DFT results

r2SCAN+rVV10 predicts that (cyclopentadienyl)tris(dimethylamido)hafnium adsorbed on a full inhibitor layer of 2,2,6,6-tetramethyl-3,5-heptanedione (enol) (bound by Hthd → C11H19O2* + ½ H2; 1.9 per nm²) on clean ruthenium (0001) surface (1.57 nm² supercell) has a min. d(H···H) between adsorbate and inhibitor of 2.25 Å, a height of the precursor's Hf relative to the undisturbed layer's topmost non-H atom of 3.6 Å and a q_Bader of the adsorbed molecule of 0.00 e.

r2SCAN+rVV10 predicts that tetraisopropoxohafnium adsorbed on a full inhibitor layer of bis(dimethylamino)dimethylsilane (bound by SiMe2(NMe2)2 → SiC4H12N* + C2H6N*; 1.3 per nm²) on clean tungsten (110) surface (1.48 nm² supercell) has a min. d(H···H) between adsorbate and inhibitor of 2.17 Å, a height of the precursor's Hf relative to the undisturbed layer's topmost non-H atom of 2.9 Å and a q_Bader of the adsorbed molecule of -0.02 e.

r2SCAN+rVV10 gives bis(ethylbenzene)molybdenum adsorbed on a full inhibitor layer of ethanol (bound by EtOH → C2H5O* + ½ H2; 6.7 per nm²) on bare TiN(100) (1.78 nm² cell) (remark: its electronic state is in doubt) a min. d(H···H) between adsorbate and inhibitor of 2.17 Å, a height of the precursor's Mo relative to the undisturbed layer's topmost non-H atom of 3.9 Å and a q_Bader of the adsorbed molecule of 0.10 e.

r2SCAN+rVV10 predicts that (cyclopentadienyl)tris(dimethylamido)hafnium adsorbed on a full inhibitor layer of ethanethiol (bound by EtSH → C2H5S* + ½ H2; 6.1 per nm²), less one molecule per cell, on bare Cu(111) (1.48 nm² cell) has a min. d(H···H) between adsorbate and inhibitor of 2.10 Å, a height of the precursor's Hf relative to the undisturbed layer's topmost non-H atom of 2.4 Å and a q_Bader of the adsorbed molecule of 0.00 e.